DFT results

HSE06 with spin–orbit coupling run on MoWSeS₃ [P3m1], conduction electrons finished: highest power factor over relaxation time (with a coefficient of at least 100 microvolt per K, 300 K) = 4.4 ×10¹⁰ W/(m K² s), highest power factor over relaxation time (with a coefficient of at least 100 microvolt per K, 600 K) = 8.7 ×10¹⁰ W/(m K² s)
r²SCAN run on intermetallic NiCu₂Au₂ [C2/m] finished: field gradient Vzz (Au) = -2.41 ×10²¹ V/m², field gradient's asymmetry (Au) = 0.27, quadrupole coupling size (Au) = 31.9 MHz, highest NQR line (Au) = 16.1 MHz
HSE06 with spin–orbit coupling run on tetragonal BiOI finished: undoped conductivity over relaxation time (900 K) = 0.00015 ×10¹⁸ per Ω m s
r2SCAN+rVV10 run on LiBa2Pt [R3m] finished: volume = 36.3 Å³ per atom
r²SCAN run on lead osmium oxide Pb₂OsO₅ [Immm], osmium-189 Mössbauer spectra finished: quadrupole coupling (Os) = 4.82 mm/s, field gradient Vzz (Os) = 6.77 ×10²¹ V/m², field gradient's asymmetry (Os) = 0.69
r²SCAN run on intermetallic Sr₃IrIn₃ [C2/m], iridium-193 Mössbauer spectra finished: quadrupole splitting (Ir) = -2.38 mm/s, field gradient Vzz (Ir) = -15.4 ×10²¹ V/m², field gradient's asymmetry (Ir) = 0.12
r²SCAN run on intermetallic Ba₂PtZn₂ [C2/m] finished: field gradient Vzz (Pt) = 20.9 ×10²¹ V/m², field gradient's asymmetry (Pt) = 0.55
r²SCAN run on AuTi₄C₂Sb [P-6m2], gold-197 Mössbauer spectra finished: quadrupole splitting (Au) = -3.75 mm/s, field gradient Vzz (Au) = -35.4 ×10²¹ V/m², field gradient's asymmetry (Au) = 0.00
r²SCAN run on IrCuIn2 [Amm2] finished: field gradient Vzz (Ir) = 12.3 ×10²¹ V/m², field gradient's asymmetry (Ir) = 0.09, quadrupole coupling size (Ir) = 244 MHz, highest NQR line (Ir) = 122 MHz
r2SCAN with HSE06 band edges run on Ca3WO6 [P21/c], W on Ca's site, site 2a at 0 0 0 finished: transition level above valence band (+1/0) = 4.27 eV, transition level below conduction band (+1/0) = 0.41 eV, transition level above valence band (0/-1) = 4.39 eV, transition level below conduction band (0/-1) = 0.29 eV, transition level above valence band (-1/-2) = 4.58 eV, transition level below conduction band (-1/-2) = 0.10 eV
r²SCAN run on intermetallic MgPtAl₃ [P2₁/m] finished: field gradient Vzz (Pt) = -15.8 ×10²¹ V/m², field gradient's asymmetry (Pt) = 0.25
r2SCAN with spin–orbit coupling run on orthorhombic Sr₂Ge [Pnma], conduction electrons (remark: The undoped crystal's own electrons and holes change the coefficient by 10 μV/K or more up to 10¹⁹ per cm³ at 900 K, and the second set's often at heavier doping and lower temperature too. Those values hang on the gap, and on giving electrons and holes the same relaxation time. r2SCAN usually makes a gap too narrow) finished: highest power factor over relaxation time (300 K) = 7.2 ×10¹⁰ W/(m K² s)
r2SCAN+rVV10 run on PdHg₂Rb₂Br₄Cl₄ [C2/m] finished: quadrupole coupling size (Hg) = 449 MHz, highest NQR line (Hg) = 227 MHz
r²SCAN run on titanium iridium nitride Ti₃IrN [Imma], iridium-193 Mössbauer spectra finished: quadrupole splitting (Ir) = -1.28 mm/s, field gradient Vzz (Ir) = -8.30 ×10²¹ V/m², field gradient's asymmetry (Ir) = 0.01
r²SCAN run on intermetallic V₂CoPt₈ [C2/m] finished: mean Bader basin volume (V) = 9.0 Å³, mean Bader basin volume (Co) = 10.2 Å³, mean Bader basin volume (Pt) = 16.6 Å³
r²SCAN run on calcium niobium oxide Ca₂NbO₄ [Pbam] finished: electron mass (along b) = 4.8 m_e, electron mass (along c) = 5.9 m_e, electron mass (along a) = 6.3 m_e